DFT results

When Mg₄ZnCdO₆ (C2/m) is calculated with DFT (PBEsol), the mean clamped-ion dielectric constant is 3.999 and the n_∞ (orientational average) is 2.000.
We ran SCC-DFTB (tight binding) on hexagonal diamond Si ((11-20) biaxial strain, ε = +1%) and found that its lowest zone-centre optic mode frequency (negative when imaginary) is 127.2 cm-1.